Simulation summary

the gas-phase dissociative electron attachment e⁻ + LaCl3(NH3) → LaCl2(NH3)⁻ + Cl by B2GP-PLYP-D3(BJ)//ωB97X-D3(BJ) (remark: not checked against measurements) → thermochemical threshold Eth(0 K) 4.70 eV
the gas-phase ion-pair formation e⁻ + Al(GeH3)Cl2 → AlCl2⁻ + GeH3⁺ + e⁻ by PBE0-D3(BJ)//ωB97X-D3(BJ) (remark: not checked against measurements) → thermochemical threshold Eth(0 K) 8.66 eV
gas-phase dissociative electron attachment e⁻ + ZnCl(dmp) → ZnCl + dmp⁻, dmp: 3-dimethylaminopropyl by B2GP-PLYP-D3(BJ)//ωB97X-D3(BJ) (remark: not checked against measurements) → thermochemical threshold Eth(0 K) 3.64 eV
gas-phase ion-pair formation e⁻ + CuMe2 → CuMe⁺ + CH3⁻ + e⁻ by ωB97M-V//ωB97X-D3(BJ) (remark: not checked against measurements) → thermochemical threshold Eth(0 K) 9.74 eV
gas-phase reaction e + LaOBr → LaO + Br⁺ + 2e by ωB97M-V//ωB97X-D3(BJ) (remark: not checked against measurements) → thermochemical threshold Eth(0 K) 16.03 eV
e + MoF₅(SH) → F + MoF₄(SH)+ + 2e (dissociative ionization, gas phase) by r2SCAN-D4//ωB97X-D3(BJ) (remark: not checked against measurements) → thermochemical threshold Eth(0 K) 12.81 eV
gas-phase ion-pair formation e⁻ + Zr(OMe)4(NH3) → Zr(OMe)4⁻ + NH3⁺ + e⁻ by PBE0-D3(BJ)//ωB97X-D3(BJ) (remark: not checked against measurements) → thermochemical threshold Eth(0 K) 11.01 eV
the gas-phase ion-pair formation e⁻ + Si(CF3)Cl3 → Si(CF3)Cl2⁺ + Cl⁻ + e⁻ by PBE0-D3(BJ)//ωB97X-D3(BJ) (remark: not checked against measurements) → thermochemical threshold Eth(0 K) 9.37 eV
formation of the Sn(SiH₃)₃⁺/SiH₃⁻ ion pair in electron collisions with free Sn(SiH₃)₄ molecules by ωB97M-V//ωB97X-D3(BJ) (remark: not checked against measurements) → thermochemical threshold Eth(0 K) 8.07 eV
gas-phase reaction e + GaF₂Br → GaF₂ + Br⁺ + 2e by PBE0-D3(BJ)//ωB97X-D3(BJ) (remark: not checked against measurements) → thermochemical threshold Eth(0 K) 15.27 eV
the gas-phase ion-pair formation e⁻ + RuF(CO)3 → Ru(CO)3⁺ + F⁻ + e⁻ by CCSD(T)//ωB97X-D3(BJ) (remark: not checked against measurements) → thermochemical threshold Eth(0 K) 8.36 eV
the gas-phase dissociative electron attachment e⁻ + ZrEtCl3 → ZrCl3 + C2H5⁻ by r2SCAN-D4//ωB97X-D3(BJ) (remark: not checked against measurements) → thermochemical threshold Eth(0 K) 3.08 eV
gas-phase dissociative electron attachment e⁻ + MoO2(OiPr) → MoO2 + OiPr⁻ by PBE0-D3(BJ)//ωB97X-D3(BJ) (remark: not checked against measurements) → thermochemical threshold Eth(0 K) 2.80 eV
gas-phase dissociative ionization e⁻ + GeMe3(OCH2CF3) → GeMe2(OCH2CF3) + CH3⁺ + 2 e⁻ by B2GP-PLYP-D3(BJ)//ωB97X-D3(BJ) (remark: not checked against measurements) → thermochemical threshold Eth(0 K) 13.17 eV
SnHI₂ + H⁻ channel of DEA to gaseous SnH₂I₂ by r2SCAN-D4//ωB97X-D3(BJ) (remark: not checked against measurements) → thermochemical threshold Eth(0 K) 2.06 eV
gas-phase dissociative electron attachment e⁻ + Ge(vinyl)3 → Ge(vinyl)2⁻ + C2H3 by r2SCAN-D4//ωB97X-D3(BJ) (remark: not checked against measurements) → thermochemical threshold Eth(0 K) 1.11 eV
the gas-phase dissociative electron attachment e⁻ + MoCpH(CO)3 → MoH(CO)3⁻ + Cp by r2SCAN-D4//ωB97X-D3(BJ) (remark: not checked against measurements) → thermochemical threshold Eth(0 K) 1.75 eV
gas-phase DEA reaction MoF₃(NH₂) + e⁻ → MoF₂(NH₂)⁻ + F by B2GP-PLYP-D3(BJ)//ωB97X-D3(BJ) (remark: not checked against measurements; a ground state's spin is unsure; spin-contaminated) → thermochemical threshold Eth(0 K) 3.83 eV
MgBr₂⁺ + MgBr₂⁻ pair formation from an isolated [MgBr₂]2 molecule under electron impact by PBE0-D3(BJ)//ωB97X-D3(BJ) (remark: not checked against measurements) → thermochemical threshold Eth(0 K) 10.64 eV
RuH(PF₃)₄ + H⁻ channel of DEA to gaseous RuH₂(PF₃)₄ by r2SCAN-D4//ωB97X-D3(BJ) (remark: not checked against measurements) → thermochemical threshold Eth(0 K) 2.43 eV
gas-phase dissociative ionization e⁻ + SiCpMe2 → SiCpMe⁺ + CH3 + 2 e⁻ by r2SCAN-D4//ωB97X-D3(BJ) (remark: not checked against measurements) → thermochemical threshold Eth(0 K) 9.07 eV
e + NbO(OH)₃ → O + Nb(OH)₃+ + 2e (dissociative ionization, gas phase) by PBE0-D3(BJ)//ωB97X-D3(BJ) (remark: not checked against measurements) → thermochemical threshold Eth(0 K) 13.98 eV
gas-phase ion-pair formation e⁻ + SiMe(NHMe) → Si(NHMe)⁺ + CH3⁻ + e⁻ by ωB97M-V//ωB97X-D3(BJ) (remark: not checked against measurements) → thermochemical threshold Eth(0 K) 9.58 eV
formation of the OsCl₃⁺/Cl⁻ ion pair in electron collisions with free OsCl₄ molecules by r2SCAN-D4//ωB97X-D3(BJ) (remark: not checked against measurements; a ground state's spin is unsure) → thermochemical threshold Eth(0 K) 8.02 eV
formation of the ZrCl₃⁺/NCO⁻ ion pair in electron collisions with free ZrCl₃(NCO) molecules by ωB97M-V//ωB97X-D3(BJ) (remark: not checked against measurements) → thermochemical threshold Eth(0 K) 9.37 eV
the gas-phase dissociative electron attachment e⁻ + CHF=CF → CHFC + F⁻, parent molecule: 1,2-difluorovinyl radical by B2GP-PLYP-D3(BJ)//ωB97X-D3(BJ) (remark: not checked against measurements) → thermochemical threshold Eth(0 K) 1.01 eV
SiFCl + Br⁻ channel of DEA to gaseous SiFClBr by B2GP-PLYP-D3(BJ)//ωB97X-D3(BJ) (remark: not checked against measurements) → thermochemical threshold Eth(0 K) -1.17 eV
gas-phase dissociative ionization e⁻ + Ni(MeCp)2 → Ni(MeCp) + MeCp⁺ + 2 e⁻ by ωB97M-V//ωB97X-D3(BJ) (remark: not checked against measurements; a ground state's spin is unsure) → thermochemical threshold Eth(0 K) 11.42 eV
gas-phase dissociative electron attachment e⁻ + SiCp → Si⁻ + Cp by CCSD(T)//ωB97X-D3(BJ) (remark: not checked against measurements) → thermochemical threshold Eth(0 K) 1.59 eV
gas-phase DEA reaction NH₂Br + e⁻ → NH₂⁻ + Br by CCSD(T)//ωB97X-D3(BJ) (remark: not checked against measurements) → thermochemical threshold Eth(0 K) 1.39 eV
the gas-phase dissociative ionization e⁻ + ZnMe(SiMe3) → Zn(SiMe3)⁺ + CH3 + 2 e⁻ by r2SCAN-D4//ωB97X-D3(BJ) (remark: not checked against measurements) → thermochemical threshold Eth(0 K) 8.81 eV
the gas-phase ion-pair formation e⁻ + CH3CHF2 → CH3CF2⁺ + H⁻ + e⁻, parent molecule: 1,1-difluoroethane by r2SCAN-D4//ωB97X-D3(BJ) (remark: not checked against measurements) → thermochemical threshold Eth(0 K) 11.13 eV